According to PBEsol, Ba4Ag2Ga (R-3m) has a D(E) averaged from about 0.4 eV below to about 0.4 eV above EF of 0.811 states/eV per atom.

According to SCAN+rVV10, Nb5Te4 (I4/m) has a D(E) averaged from about 0.4 eV below to about 0.4 eV above EF of 0.593 states/eV per atom.

According to MS-PBEl, RhTi₅ (P4/mmm) has a D(E) averaged from about 0.4 eV below to about 0.4 eV above EF of 1.215 states/eV per atom.

At the r2SCAN+rVV10 level, the (100) surface of SrZn3 (C2/m) (15.2 Å film) shows a D(E) averaged from about 0.4 eV below to about 0.4 eV above EF of 0.494 states/eV per atom.

According to SOGGA, Ta on the Nb site in AlCo₄Nb (F4̄3m) (1 in 4) has a D(E) averaged from about 0.4 eV below to about 0.4 eV above EF of 1.245 states/eV per atom, a DOS spin polarization near EF of -4.30 %, a total magnetization of the cell of 1.297 μB and a maximum local spin moment of 0.102 μB.

At the r²SCAN level, Pt₅Ge (C2/m) shows a D(E) averaged from about 0.4 eV below to about 0.4 eV above EF of 0.746 states/eV per atom.

According to r²SCAN, the neutral In vacancy (12-fold site) in In₃Zn₈Ca₃ (C2/m) (28-atom cell) has a D(E) averaged from about 0.4 eV below to about 0.4 eV above EF of 0.423 states/eV per atom.

According to AM05, a neutral Nb-on-Ta antisite (site 2 of 2) in Ta₂NbV₂C₅ (R3m) (40-atom cell) has a D(E) averaged from about 0.4 eV below to about 0.4 eV above EF of 0.453 states/eV per atom.

At the r²SCAN level, a neutral C-on-S antisite (next to 6 Ti) in ordered Zr₀.₅Ti₁.₅CS (P3m1) (32-atom cell) shows a D(E) averaged from about 0.4 eV below to about 0.4 eV above EF of 0.312 states/eV per atom.

At the rev-vdW-DF2 level, PbGeSe3 (P2/m) shows a D(E) averaged from about 0.4 eV below to about 0.4 eV above EF of 0.499 states/eV per atom.

At the r²SCAN level, Hg on the Ga site (site 1 of 2) in Al₆Ga₃Ag₂ (R3̄m) (1 in 12) shows a D(E) averaged from about 0.4 eV below to about 0.4 eV above EF of 0.335 states/eV per atom.

According to SOGGA, NiCuCa₂Si₄ (Imm2) has a D(E) averaged from about 0.4 eV below to about 0.4 eV above EF of 0.288 states/eV per atom.

At the r2SCAN+rVV10 level, the neutral Nb vacancy in PtNbB (Cmcm) (30-atom cell) shows a D(E) averaged from about 0.4 eV below to about 0.4 eV above EF of 0.440 states/eV per atom.

At the r²SCAN level, NiRhTa₆ (Pm3̄) shows a D(E) averaged from about 0.4 eV below to about 0.4 eV above EF of 0.713 states/eV per atom, a shear modulus (VRH average) of 108.2 GPa, a polycrystalline Young's modulus (Hill) of 280.0 GPa, a C11 of 445.9 GPa, a C12 of 116.1 GPa and a C44 of 81.11 GPa.

According to r2SCAN+SOC, neutral interstitial S in Y₆BS₅ (C2/m) (36-atom cell) has a D(E) averaged from about 0.4 eV below to about 0.4 eV above EF of 0.319 states/eV per atom.

According to HISS, a neutral Ga interstitial in Sc5Ga2Si (Fmmm) (32-atom cell) has a D(E) averaged from about 0.4 eV below to about 0.4 eV above EF of 0.542 states/eV per atom.